{"compound": "c-boron nitride", "system": "H_i, charge -1, C3v symmetry, local vibrational mode: the 2nd highest of 2, a bend or wag of H across its bond to B, 2-fold degenerate", "method": "r2SCAN meta-GGA", "fraction of the mode's kinetic energy localized on the defect's H atom": 0.94}
{"compound": "a shorted capacitor of tetragonal (P4mm) PbTiO3 (001) between SrO-ended SrRuO3(001) electrodes", "system": "17 cation planes thick, ending in TiO2, cubic perovskite SrRuO3 strained to fit the film, abrupt single-domain model", "method": "r²SCAN+rVV10", "remark": "not checked against measurements", "out-of-plane lattice strain in the center of the film relative to bulk under the same in-plane strain [%]": -4.0, "mean out-of-plane polar cation–anion off-centring in the bulk material [Å]": 0.41}
{"compound": "gas-phase dissociative electron attachment e⁻ + InCl(NMe2) → InCl + NMe2⁻", "method": "CCSD(T)//ωB97X-D3(BJ)", "remark": "not checked against measurements", "thermodynamic energy threshold E_thr at 0 K [eV]": -0.02}
{"compound": "electron-impact fragmentation of MoO2Cl(OH) gas into the cation MoOCl(OH)⁺ and the atomic anion O⁻", "method": "r²SCAN-D4//ωB97X-D3(BJ)", "remark": "not checked against measurements", "thermodynamic energy threshold E_thr at 0 K [eV]": 13.53}
{"compound": "perovskite-type SrTiO3 in which tin replaces 7 of the titanium atoms in 8 formula units", "system": "one SQS realization, zero-stress geometry, s.g. P-1", "method": "r²SCAN+rVV10", "remark": "not checked against measurements", "effective co-ordination number of tin": 6, "maximum Sn displacement from the ideal position [Å]": 0.00, "average length of the bonds to titanium [Å]": 1.976, "shortest bond distance involving titanium [Å]": 1.974, "effective co-ordination number of titanium": 6, "maximum Ti displacement from the ideal position [Å]": 0.00}
{"compound": "Y2Rh3Ge", "space_group": "R-3m", "method": "RPBE + Boltzmann transport", "remark": "the same calculation in r2SCAN missed its lab check", "phonon-limited electrical resistivity along a at 673 K [micro-ohm cm]": 103, "electrical resistivity due to phonon scattering at 673 K, current along c [micro-ohm cm]": 41.6, "average electrical resistivity over crystal directions at 673 K, phonon scattering only [micro-ohm cm]": 69.0}
{"compound": "the aqueous cleavage of the Si-O bond of Si(OH)3-OSi(OH)3 (a cluster model of SiO2) by H2O2 (keeping its O-O bond)", "system": "3 further explicit waters, etchant at 1 mol/L, associative path", "method": "LC-ωPBE-D3(BJ)/SMD//B3LYP-D4", "remark": "this method missed its lab check", "Gibbs energy of activation at 25 °C taken as the largest increase from the reactants or any preceding minimum [kJ/mol]": 80.9, "lg(k/s⁻¹) per bond from Eyring theory at 25 °C and c(etchant) = 1 mol/L": -1.4}
{"compound": "Al(N,N'-dimethylacetamidinate)Cl2 fragment on Al/Co-terminated CoAl(110)", "system": "Me-amd: N,N'-dimethylacetamidinate", "method": "optB88-vdW//rev-vdW-DF2", "remark": "the same calculation in rev-vdW-DF2 missed its lab check on binding energies", "harmonic ΔG_ads at 200 °C, 10 Pa [eV]": -0.38, "harmonic ΔG_ads at 300 °C, 10 Pa [eV]": -0.04, "harmonic ΔG_ads at 400 °C, 10 Pa [eV]": 0.29}
{"compound": "the reaction cyclo[CH2CHCHCHCH2CHCHCH]* → cyclo[CH2CHCHCHCHCHCHCH]* + H* on Al-terminated θ-CuAl2(001)", "method": "r²SCAN+rVV10//rev-vdW-DF2", "remark": "not checked against measurements", "reaction energy relative to isolated adsorbed species, without coadsorbate interactions [eV]": 0.56}
{"compound": "rutile-structured TiO2", "system": "(111) film at -2% biaxial strain, space group Cm, the ideal rutile cell's axes a ≤ b, single domain at 0 K and fixed strain", "method": "DFT (PBEsol)", "remark": "the same calculation in r2SCAN+rVV10 missed its lab check; functionals disagree on whether it's polar; seems to include a switch that may be irreversible; the cell is polar, so this may be a frozen ferroelectric's response; its symmetry isn't settled; r2SCAN+rVV10 missed a lab check of how strain shifts anatase's soft mode; undoped rutile TiO2 comes out much too soft", "field-induced polarization perpendicular to the film at 1 MV/cm, for the softer field polarity [μC/cm2]": 38.99, "capacitive energy density at 1 MV/cm (E ⊥ film plane, softer bias direction) [J/cm³]": 7.43}
{"compound": "amorphous InGaZnO4 (cooled at 3 K/ps)", "system": "O atom (bonded to 3 In and 1 Ga; 2.77 Å from the defect) at interstitial H (charge +1; as a hydroxyl; nearest metals Ga at 2.3 Å, Ga at 2.6 Å, In at 2.8 Å, In at 3.1 Å and In at 3.1 Å)", "method": "r2SCAN meta-GGA", "remark": "such values missed their lab check; a learned potential made the glass", "¹⁷O quadrupolar coupling constant C_Q [MHz]": -2.17, "quadrupolar asymmetry parameter η_Q": 0.24}
{"compound": "rhodium", "space_group": "Fm-3m", "system": "freestanding 0.67 nm (110) film, 5-atomic-layer film with current flowing along [001] at 300 K", "method": "r2SCAN meta-GGA", "remark": "not checked against measurements; magnetic here, unlike the bulk, perhaps spuriously; functionals differ widely on its moments", "ballistic Landauer conductance per width [G₀/nm]": 13.5, "Sharvin conductance per unit cross section G_Sh/A [×10¹⁵ S/m²]": 1.56, "conductance per unit cross section relative to bulk in the ballistic limit": 0.654, "σ/σ_bulk (same constant τ)": 0.505, "percentage of ballistic conductance carried by majority-spin electrons [%]": 55}
{"compound": "clean AlN(10-10)", "system": "Si atom (in C3H9Si; bonded to 3 C, and to N of the surface) of the adsorbed product of the step SiMe3(NMe2) → SiMe3* + NMe2*, θ = 1.08 nm⁻²", "method": "HSE06 ΔSCF on r²SCAN+rVV10 geometries", "remark": "its lab check passed, but had no case like this; the product may have lower forms", "Si 2p3/2 core ionization energy (relative to the vacuum level of the surface with no adsorbate, calibrated using one experimental peak) [eV]": 105.76}
{"compound": "wurtzite AlN containing 16.7 at.% indium relative to total cations", "system": "(0001)-oriented film at -1% biaxial strain, single Al40In8N48 special quasirandom structure, monodomain", "method": "r²SCAN+rVV10", "remark": "not checked against measurements", "elastic constant C11 [GPa]": 381, "elastic constant C12 [GPa]": 149, "elastic constant C13 [GPa]": 109, "elastic constant C33 [GPa]": 386, "elastic constant C44 [GPa]": 101}
{"compound": "isolated O⁰–K⁰ atom pair", "system": "most stable electronic state found, E = 0 for the dissociated atoms", "method": "scalar-relativistic ωB97M-V", "remark": "not checked against measurements", "interaction energy at a separation of 0.1 Å [eV]": 11206.2, "interaction energy at a separation of 0.125 Å [eV]": 7869.4, "interaction energy at a separation of 0.15 Å [eV]": 5807.4, "interaction energy at a separation of 0.2 Å [eV]": 3431.2, "interaction energy at a separation of 0.25 Å [eV]": 2160.1, "interaction energy at a separation of 0.3 Å [eV]": 1432.7}
{"compound": "first transition state in the aqueous oxidation of the Si-H bond of Si(OSiH3)3-H (a cluster model of silicon's native oxide) by H2O2 with H3O⁺", "system": "3 further explicit waters, etchant at 1 mol/L, its parts already together, multistep oxidation; at this point: Si-O forms and 2 H transfers", "method": "B3LYP-D4/C-PCM", "length of the Si–H bond to the leaving group [Å]": 1.477, "absolute value of the imaginary frequency [cm-1]": 464, "interatomic distance r(Si-O) for the developing bond [Å]": 1.926, "angle between the incoming and leaving groups at the reaction center [deg]": 78}